Simulation summary

formula & space group & case & method & remark & result \\
\hline
amorphous In-Ga-Zn oxide (In:Ga:Zn = 1:2:1) & - & O atom (bonded to 1 In and 2 Ga; 2.61 Å from the defect) at an O vacancy holding one H (charge -1; as H on metal; the missing O was bonded to 1 In, 2 Ga and 1 Zn; nearest metals Ga at 1.8 Å, In at 2.0 Å, In at 2.2 Å, Zn at 2.5 Å and In at 3.2 Å) & LAK on r²SCAN geometries & such values missed their lab check; a learned potential made the glass; the structure isn't a minimum in HSE06; metals trap two of the electrons, and in HSE06 such forms are almost never as stable as charge +1 & oxygen-17 quadrupolar coupling C_Q 5.90 MHz \\
ZB GaN containing 4.17% calcium and 4.17% hafnium (cation basis) & - & stress-free, one quasi-random Ga44Ca2Hf2N48 cell & GGA-PBEsol & not checked against measurements & energy above the wurtzite phase 30.5 meV per formula unit \\
gaseous SH(NMe2) & - & name: (dimethylamido)hydridosulfur & ωB97M-V without VV10//ωB97X-D3(BJ) & - & net dipole moment 1.76 D \\
gaseous TaF5(NCMe)⁻ & - & doublet, anion of: (acetonitrile)pentafluorotantalum & ωB97X-D3(BJ) & - & highest Hirshfeld spin population among the fluorine atoms 0.02; Hirshfeld spin population on the acetonitrile ligand 0.83 \\
ordered Sc$_{0.125}$Al$_{0.875}$N & Cm, No. 8 & sulfur substituting for nitrogen (SN), an ordered alloy, on the 2a site with 4 Al neighbours at a mean 1.94 Å, in the growth that favours it most, with chemical potentials relative to the elements of -2.97 eV for S and -3.05 eV for N & r²SCAN with HSE06 band edges + a polaron self-interaction correction & the host itself is unstable; the chemical potentials are unsure; not converged with the cell's size; not checked against measurements & charge-state 0 formation energy (E$_{F}$ at the VB maximum) 3.23 eV \\
Sn(OAc)⁺ + OAc + 2e⁻ channel in electron ionization of gas-phase Sn(OAc)$_{2}$ & - & - & B2GP-PLYP-D3(BJ)//ωB97X-D3(BJ) & not checked against measurements & 0 K thermochemical threshold energy 10.73 eV \\
gaseous Cu(CO) & - & name: carbonylcopper & PBE0-D3(BJ)//ωB97X-D3(BJ) & not checked against measurements; a ground state's spin is unsure & adiabatic electron affinity for forming the anion as weakly bound fragments 0.65 eV; vertical detachment energy (VDE) of the anion as a loosely bound fragment complex 1.16 eV \\
Ge & Fd-3m & ordered alloy with Pb on 1 of 16 Ge sites, neutral Ge15Pb cell of symmetry F-43m, in tension along [111], other stresses relaxed & GGA-PBEsol & - & true stress in tension at 1% strain 1.03 GPa; true stress in tension at 2.5% strain 2.76 GPa; true stress in tension at 5% strain 5.30 GPa; true stress in tension at 7.5% strain 7.76 GPa; true stress in tension at 10% strain 9.40 GPa; true stress in tension at 12.5% strain 10.6 GPa \\
a-WO$_{3}$ surface (4.1 OH nm⁻²) representing the native oxide of tungsten & - & reaction O-[C3H9Si]* + Ru(EtCp)2 → O-Ru(EtCp)* + [C3H9Si]EtCp (Ru(EtCp)2 = bis(ethylcyclopentadienyl)ruthenium) at a full inhibitor layer of (dimethylamino)trimethylsilane (bound by SiMe3(NMe2) + H* → SiC3H9* + C2H7N; 2.7 per nm²), 1.46 nm² cell, gas at 10 Pa & transition-state theory on HSE06-D3(BJ)//r²SCAN+rVV10 & not checked against measurements; from a constrained structure, not a true saddle; one patch of a glass that a learned potential made; with estimated vibrations & base-10 logarithm of the unimolecular rate constant from the adsorbed state in s⁻¹ at 250 °C -39.1 \\
I⁻ + Ir(CO)2⁺ ion-pair channel of gas-phase IrI(CO)2 under electron impact & - & - & CCSD(T)//ωB97X-D3(BJ) & not checked against measurements; a ground state's spin is unsure & 0 K thermochemical threshold energy 8.32 eV \\
polar o-ZrO$_{2}$ with 6.25% of the cations replaced by Fe and 1.56% of the O sites left vacant as compensation & - & stress-free, one quasi-random Zr30Fe2O63 cell, uniform polarization reversal with the polar and spacer layers swapping roles & r²SCAN & not checked against measurements & transition-state energy for polarization switching, relative to the initial polar state 34.3 meV per formula unit; energy of the switched state referenced to the as-built state, dopants staying on the same sites 17.1 meV per formula unit; half of the polarisation reversal 2P_s along the c-axis 45.3 μC cm⁻² \\
splitting of surface-bound HI into adsorbed hydrogen and iodine atoms on Al/Co-terminated CoAl(110) & - & - & harmonic transition-state theory on rev-vdW-DF2 & this method missed its lab check on barriers; the saddle is mainly another motion than the bond's breaking & log10 of the rate constant of the forward reaction in s⁻¹ at 200 °C 12.2; log10 of the rate constant of the forward reaction in s⁻¹ at 300 °C 12.2; log10 of the rate constant of the forward reaction in s⁻¹ at 400 °C 12.2; base-10 logarithm of the per-site reverse rate constant in s⁻¹ at 300 °C and unit coverages -7.0; log10 of the probability of reaction per surface impingement from the gas at 300 °C 0.0 \\
one Ru atom on free-standing monolayer 1H-MoS2 with Nb in place of one Mo & - & where it lands & r²SCAN+rVV10 & - & Bader effective charge of Ru, positive for electron loss 0.53 e; Hirshfeld magnetic moment of Ru 2.08 Bohr magnetons; total spin moment M$_{tot}$ 3 Bohr magnetons; d$_{min}$(Ru–S) 2.31 angstrom; d$_{min}$(Ru–Nb) 2.92 angstrom \\
*NH$_{3}$ + *I → *NH$_{2}$ + *HI on Cu(111) & - & - & RPBE//rev-vdW-DF2 & only an estimate, as no saddle converged & activation energy relative to the separately adsorbed reactants 2.18 eV \\
surface reaction SiH$_{3}$I_ads → SiH$_{3}$_ads + I_ads on Ti$_{5}$Si$_{3}$(0001), Si/Ti termination & - & - & rev-vdW-DF2 & this method missed its lab check; the program warned about an electronic state; an adsorbate has partly split; it probably has a faster way to split & energy barrier for the surface reaction from the adsorbed initial state 0.44 eV \\
GaN & - & antisite nitrogen on the gallium sublattice (NGa), charge +2, Cs symmetry, local vibrational mode: the 2nd highest of 7 & PBEsol at r²SCAN's lattice & - & vibrational frequency in the harmonic approximation 919 cm⁻¹ \\